amorphous Al2O3 on β-Ga2O3(-201), Ga atom (bonded to 1 H at 1.75 Å and 3 O at 1.79 to 1.83 Å; bonded to the added H; 0.5 Å into the β-Ga2O3 from the interface) at an O vacancy with added 2 H (charge +2; 2.4 Å into the β-Ga2O3 from the interface) in a stack by PBEsol ΔSCF on HSE06 geometries (remark: atoms' shifts narrowly missed their lab check; one small model of the interface; the glass has partly ordered) -> Ga 2p CLS vs. the mean Ga 2p line in pristine β-Ga₂O₃ 0.76 eV, initial-state part of the Ga 2p shift (relative to the mean line inside the β-Ga2O3 without the defect) 1.14 eV, final-state (screening) part of the Ga 2p shift (relative to the mean line inside the β-Ga2O3 without the defect) -0.38 eV